Computed values

formula; symmetry; theory; result
orthorhombic Cu2SnSeS2; No. 36; r2SCAN; "real part of the dielectric function at 633 nm 9.1; absorptive part ε2 of the complex permittivity for 633 nm light 8.2"
Ca3PuS4; P4/mmm; r2SCAN; maximum spin moment within an atomic sphere 5.11 μB
orthorhombic perovskite SrUO3; -; r2SCAN+U; "ratio of bulk modulus to shear modulus 2.56; compressional wave velocity 4.95 km s⁻¹; shear-wave speed cs 2.51 km s⁻¹; Debye-averaged speed of sound 2.81 km s⁻¹; Debye temperature TD 332 K; κL,min 0.87 W/mK"
orthorhombic HgH2SeBr2; No. 36; r2SCAN+rVV10; electron band mass 0.39 m_e